{"formula": "6L WS₂ stack with AbA BcB CaC BcB CaC BcB stacking", "case": "registry given bottom first, anions in caps", "xc": "rev-vdW-DF2 with spin-orbit coupling", "remark": "not checked against measurements", "ΔV (electrostatic potential averaged over atomic sites, layer 2 − layer 1, counted from the bottom) [mV]": -51.7, "ΔV (electrostatic potential averaged over atomic sites, layer 3 − layer 2, counted from the bottom) [mV]": -59.6, "ΔV (electrostatic potential averaged over atomic sites, layer 4 − layer 3, counted from the bottom) [mV]": 59.1, "ΔV (electrostatic potential averaged over atomic sites, layer 5 − layer 4, counted from the bottom) [mV]": -59.2, "ΔV (electrostatic potential averaged over atomic sites, layer 6 − layer 5, counted from the bottom) [mV]": 50.7}
{"formula": "AbbA/CaaC/AccA/CbbC-stacked 4-layer GaS", "case": "registry given bottom first, anions in caps", "xc": "DFT-LDA", "remark": "not checked against measurements", "ΔV (electrostatic potential averaged over atomic sites, layer 2 − layer 1, counted from the bottom) [mV]": 30.1, "ΔV (electrostatic potential averaged over atomic sites, layer 3 − layer 2, counted from the bottom) [mV]": 0.0, "ΔV (electrostatic potential averaged over atomic sites, layer 4 − layer 3, counted from the bottom) [mV]": -30.1}
{"formula": "a stack of α-In2Se3 (fourfold side up), α-In2Se3 (fourfold side down) and α-In2Se3 (fourfold side down) (bottom to top) in AcBbA CaAbC BcCaB stacking", "case": "sites lettered from the bottom, anions in capitals", "xc": "rev-vdW-DF2 with spin-orbit coupling", "remark": "not checked against measurements; rough, as the gap is nearly or fully closed", "ΔV (electrostatic potential averaged over atomic sites, layer 2 − layer 1, counted from the bottom) [mV]": 174.6, "ΔV (electrostatic potential averaged over atomic sites, layer 3 − layer 2, counted from the bottom) [mV]": -759.9}
{"formula": "a 5-layer stack of H-MoTe2 in AbA CaC BcB CaC AbA stacking", "case": "sites lettered from the bottom, anions in capitals", "xc": "rev-vdW-DF2", "remark": "not checked against measurements", "ΔV (electrostatic potential averaged over atomic sites, layer 2 − layer 1, counted from the bottom) [mV]": 65.6, "ΔV (electrostatic potential averaged over atomic sites, layer 3 − layer 2, counted from the bottom) [mV]": 55.6, "ΔV (electrostatic potential averaged over atomic sites, layer 4 − layer 3, counted from the bottom) [mV]": -55.6, "ΔV (electrostatic potential averaged over atomic sites, layer 5 − layer 4, counted from the bottom) [mV]": -65.6}
{"formula": "5-layer stack of InSe in AbbA BccB CaaC BccB AbbA stacking", "case": "registry given bottom first, anions in caps", "xc": "DFT-LDA", "remark": "not checked against measurements", "ΔV (electrostatic potential averaged over atomic sites, layer 2 − layer 1, counted from the bottom) [mV]": 6.2, "ΔV (electrostatic potential averaged over atomic sites, layer 3 − layer 2, counted from the bottom) [mV]": -13.3, "ΔV (electrostatic potential averaged over atomic sites, layer 4 − layer 3, counted from the bottom) [mV]": 13.3, "ΔV (electrostatic potential averaged over atomic sites, layer 5 − layer 4, counted from the bottom) [mV]": -6.2}